First-principles data

Compound	Symmetry	System	measured	Method	Remark	Result
CsI4Tl	P21/c	-	-	r2SCAN+rVV10	-	density 5.09 g/cm³; energy above competing phases 24 meV/atom; cohesive energy 2.34 eV/atom
MoCrAl3Si	P2/c	-	-	r2SCAN	-	shear modulus 80 GPa; Young's modulus 200 GPa
B3GeNa	Cmcm	-	-	r2SCAN+rVV10	-	net moment 0.00 μB per atom
Mg10In2O13	P-1	ion: Cu, by: interstitial, directions: 1	-	r2SCAN (on a learned potential's structures, which DFT didn't relax again where its forces were small, with any size correction from that potential's own relaxations)	-	migration barrier for interstitial Cu along the easiest path 4.17 eV
PaN	Fm-3m	-	-	r2SCAN	-	energy of formation -1.78 eV per atom
10H-silicon carbide	P3m1	(11-20)-oriented surface	SiC (4H, P63mc): electron affinity = 3.7 eV (approximate); SiC (phase not stated): ionisation energy = 6.5 eV (approximate value)	HSE06, as a correction to r2SCAN+rVV10	-	ionisation energy by HSE06 6.29 eV; electron affinity by HSE06 3.03 eV
AuMo2Ti	P42/mmc	(201)-oriented surface	-	r2SCAN	-	surface energy 2.44 J/m²
Cu3Hf5In3Pt2Sn2	C2	neutral V_Cu defect, Cu-rich limit	-	r2SCAN+rVV10	-	defect formation energy 2.07 eV
yttrium molybdate	R-3c	-	Y2Mo3O12 (tetragonal, P-421m): density = 4.79 g/cm³	r2SCAN	-	density 2.95 g/cm³; energy above competing phases 9 meV/atom; cohesive energy 6.20 eV/atom
Ba5Ga2O5Pt2	P4/mmm	(111)-oriented surface	-	r2SCAN	-	surface energy 0.66 J/m²
Cd3Cu8GaGdGe3Se12Te4	Cm	-	-	r2SCAN+rVV10	the magnetic order is undecided	net moment 0.22 μB per atom
La4AlN5	Cmc21	-	-	r2SCAN+rVV10	-	calculated least direct gap 1.63 eV
Si2C3H6	R-3c	(10-11)-oriented surface	-	r2SCAN	-	surface energy 0.91 J/m²
zinc metaarsenite	P42/mbc	(210)-oriented surface	-	r2SCAN	-	surface energy 0.39 J/m²
AlSiTi	Cmcm	-	-	r2SCAN	-	bulk modulus 128 GPa
2H-vanadium disulfide	-	-	-	r2SCAN+rVV10	-	shear modulus 30 GPa; Young's modulus 75 GPa
As3CsMg4	P4/mmm	-	-	r2SCAN	-	shear modulus 20 GPa; Young's modulus 49 GPa
Y5Ag2Sb2	Cmce	-	-	r2SCAN+rVV10	the magnetic order is undecided	largest atomic moment 0.17 μB; magnetisation 0.10 T; size of the spin polarisation at Fermi level 15 %; lead of parallel spins over the best other order 1 meV per magnetic atom
Ca2Li2SiTe	Pmc21	-	-	r2SCAN	-	density 2.98 g/cm³; energy above competing phases 14 meV/atom; cohesive energy 3.26 eV/atom
WRe2Ga3Si3	Pmmn	-	-	r2SCAN	-	net moment 0.00 μB per atom
In3O6Sc	R-3	H_i defect	-	r2SCAN, against HSE06's band edges	-	formation energy of interstitial H⁺ at the valence-band top, from H2 gas -1.90 eV
Al6GeP8Zn	Cm	-	-	r2SCAN	-	energy of formation -0.60 eV per atom
rhombohedral perovskite CuLaO3	-	-	-	r2SCAN+U	-	shear modulus 70 GPa; Young's modulus 185 GPa
AlF19H20Mg3O21Zn16	P1	(110)-oriented surface	-	r2SCAN	-	surface energy 0.70 J/m²
WO3	Pnma	-	WO3 (P21/c): band gap = 2.7 eV	HSE06	-	calculated band gap 2.70 eV
AgF12Ta2	P-1	-	-	HSE06	-	calculated band gap 3.19 eV
Al8CsLaMg8N16Sr2	I4/m	-	-	r2SCAN	-	density 3.99 g/cm³; energy above competing phases 43 meV/atom; cohesive energy 4.74 eV/atom
CuKLiO4P	P21212	-	-	derived from HSE06, and from the study of self-trapping (r2SCAN, with the carrier's self-interaction removed), with any spin-orbit correction	-	calculated band gap, with any spin-orbit shift, less the depth of the self-trapped hole's level 1.67 eV
Ti5Fe2Ru8Sn2Si3	C2/m	(11-2) surface, no spin	-	r2SCAN+rVV10	-	surface energy 2.88 J/m²
Au2ReTa2	I4/mmm	-	-	vdW-DF-cx	-	density 18.91 g/cm³; energy above competing phases 63 meV/atom; states at Fermi level 0.34 per eV per atom
As4CuInSi2	I-4	-	-	r2SCAN+rVV10	-	density 5.04 g/cm³; energy above competing phases -6 meV/atom; cohesive energy 3.76 eV/atom
Hf2SnN4	Imma	neutral N vacancy, N-rich	-	r2SCAN	-	defect formation energy 3.41 eV